Task: estimate the MACE-MPA-0 (machine-learned potential) result for a (11-20)-oriented Ni₂AgCuIn₂ surface in P3m1, trigonal (4.3 Å film).
Answer: surface energy 0.8 J/m2

Q: What does DFT (PBEsol) give for the Ga(Au) defect in WPt₆Au in P4/mmm, tetragonal (1 in 4)?
A: The substitution energy is -1.6 eV.

Task: estimate the HISS result for a (110) film of SrCaAuAg (about 8 Å thick).
Answer: work function 2.7 eV

Q: What does DFT-LDA give for W₃Mo₂S₇Se₃ in Cm, monoclinic?
A: The hole mass (harmonic mean over directions) is 0.758 m_e.

Task: estimate the MACE-MPA-0 (machine-learned potential) result for Mg₄ScZn₅ in P4/mmm, tetragonal.
Answer: elastic constant C44 39.87 GPa, Poisson's ratio (Hill average) 0.301, longitudinal speed of sound in a polycrystal 4.149 km/s, transverse speed of sound in a polycrystal 2.213 km/s and elastic Debye temperature 281.2 K

Q: What does HISS give for the neutral Seᵢ defect in YTlSeTe in R3m, rhombohedral (28-atom cell)?
A: The calculated widest gap near the Fermi level is 1.746 eV and the calculated gap between filled and empty levels is 1.746 eV.

Task: estimate the r2SCAN meta-GGA result for a (110) thin film of ZrTaRu (about 11 Å thick, with Co for the outermost Ru).
Answer: density of states within about 0.2 eV of the Fermi level 0.579 states/eV per atom, spin polarisation near the Fermi level 11.12 % and largest spin moment on one atom 1.373 μB

Task: estimate the DFT-LDA result for a (100)-oriented U₂Ni₂Sn surface in P4/mbm, tetragonal (6.7 Å film).
Answer: net magnetic moment 0.4 μB/atom

Task: estimate the DFT (PBEsol) result for Ag₂InGaTe₄ in I-42m, tetragonal.
Answer: formation energy -0.2 eV/atom

Task: estimate the r2SCAN meta-GGA result for the Cl(O) defect (next to 3 Ir) in TiIr₃O₈ in R-3, rhombohedral (1 in 16).
Answer: lattice constant a 7.130 Å, lattice constant c 8.320 Å, mean distance from the doped site to its 3 nearest neighbours 2.190 Å and change in volume per atom 4.166 %

Q: What does DFT (PBEsol) give for the (110) surface of Ti2CoCu in Fm-3m (6.3 Å film)?
A: The work function is 4.1 eV.

Q: What does DFT (PBEsol) give for brannerite-type UTi₂O₆?
A: The largest spin moment on one atom is 1.367 μB.

Q: What does MS1 give for the neutral Vac(V) defect in LaV₂Si₂C in P4/mmm, tetragonal (24-atom cell)?
A: The spin polarisation near the Fermi level is 6.16 %, the net spin moment of the cell is 5.262 μB and the largest spin moment on one atom is 0.844 μB.

Q: What does DFT (PBEsol) give for a (110)-oriented YIrGe surface in Pnma, orthorhombic (5.4 Å film)?
A: The work function is 3.7 eV.

Task: estimate the DFT (PBEsol) result for a (10-11)-oriented V₃Cr₂Al₂ surface in R-3m, rhombohedral (14.3 Å film) (remark: doubtful).
Answer: density of states within about 0.2 eV of the Fermi level 0.942 states/eV per atom, spin polarisation near the Fermi level 13.81 % and largest spin moment on one atom 2.649 μB

Task: estimate the rVV10 result for As substituting for Se (next to 3 W) in W3ReSe4Te4 in Imm2 (12.5% As).
Answer: lattice constant a 3.473 Å, lattice constant b 27.23 Å, lattice constant c 6.035 Å, mean distance from the doped site to its 3 nearest neighbours 2.588 Å and change in volume per atom -1.364 %

Q: What does HSE03 give for a (11-20)-oriented Pb₄SnS₄Te surface in R3m, rhombohedral (4.2 Å film)?
A: The ionization energy is 4.8 eV.

Q: What does HSE06 hybrid DFT give for a (100)-oriented IrRh₂Co₄ surface in C2/m, monoclinic (8.5 Å film) (remark: doubtful: it includes the strain energy of another functional's geometry)?
A: The surface energy is 1.9 J/m2.

Q: What does DFT-LDA give for the neutral V(Se) defect (next to 3 Cu and 1 In) in Cu₂InSe₂S in Cc, monoclinic (36-atom cell, from the pure elements) (remark: doubtful: it includes the strain energy of another functional's geometry)?
A: The formation energy is 1.9 eV.

Task: estimate the PET-OMat-S (machine-learned potential) result for the neutral V(Ca) defect in SrCaNi₄Sn₂ in P-6m2, hexagonal (32-atom cell, from the pure elements).
Answer: formation energy 2.7 eV

Task: estimate the r2SCAN meta-GGA result for a (110)-oriented Y₃AuZn₂ surface in P4/mmm, tetragonal (10.0 Å film).
Answer: density of states within about 0.2 eV of the Fermi level 0.724 states/eV per atom

Task: estimate the r2SCAN+D3(BJ)-ATM result for a (100)-oriented TiSiSb surface in P4/nmm, tetragonal (10.8 Å film).
Answer: surface energy 1.7 J/m2

As measured, NiSi (Pnma) has a work function of 4.84 eV (approximate value).
Q: What does r2SCAN meta-GGA give for the (001) surface of B20 NiSi in P213 (4.5 Å film)?
A: The work function is 4.8 eV.

Q: What does r2SCAN meta-GGA give for Ba₂CaCu₂ZnO₆ in P4/mmm, tetragonal?
A: The lattice constant a is 3.856 Å, the lattice constant c is 12.48 Å, the density is 5.397 g/cm³, the mean distance to the nearest neighbour is 2.061 Å and the shortest distance between two atoms is 1.745 Å.